DFT results

tetragonal SrMgPtGe$_{2}$ (#119) (ε$_{biax}$ = +2.25% in the (001) plane) was studied in PBEsol, where its density of states within about 0.2 eV of the Fermi level equals 0.364 states/eV per atom, its energy relative to the unstrained cell equals 7.549 meV/atom and its mean in-plane stress, positive in tension equals 2.479 GPa.
LaCuSi (P63/mmc) was studied in HSE06, where its density of states within about 0.2 eV of the Fermi level equals 0.164 states/eV per atom.
cubic MgPdCuGa (#216) was studied in GAM, where its density of states within about 0.2 eV of the Fermi level equals 0.308 states/eV per atom, its mean Fermi velocity equals 10.85 10⁵ m/s, its shear modulus (Hill average) equals 47.63 GPa, its Young's modulus (Hill average) equals 122.6 GPa, its elastic constant C11 equals 122.7 GPa and its elastic constant C12 equals 82.47 GPa.
tetragonal LaScPt$_{2}$Zn (#119) (ε$_{biax}$ = +1.5% in the (001) plane) was studied in HSE06, where its density of states within about 0.2 eV of the Fermi level equals 0.538 states/eV per atom, its energy relative to the unstrained cell equals 3.940 meV/atom and its mean in-plane stress, positive in tension equals 1.859 GPa.
Within LDA, orthorhombic Au$_{4}$CuSi (#65) is found to have a density of states within about 0.2 eV of the Fermi level of 0.309 states/eV per atom.
Within r2SCAN, Au2AgPdIn2 (P-4m2, No. 115) is found to have a density of states within about 0.2 eV of the Fermi level of 0.375 states/eV per atom.
Sc2N (P-3m1) was studied in PBEsol, where its density of states within about 0.2 eV of the Fermi level equals 0.956 states/eV per atom, its mean Fermi velocity equals 2.443 10⁵ m/s, its shear modulus (Hill average) equals 31.37 GPa, its Young's modulus (Hill average) equals 85.28 GPa, its elastic constant C11 equals 236.1 GPa and its elastic constant C12 equals 64.72 GPa.
orthorhombic Nb$_{5}$Cr (#65) was studied in PBEsol, where its density of states within about 0.2 eV of the Fermi level equals 1.256 states/eV per atom.